Calculated properties

marcasite-type FeSe2 [#58] / DFT-HSE06 / theoretical band-gap energy 1.62 eV; vs experiment: band gap 0.9 eV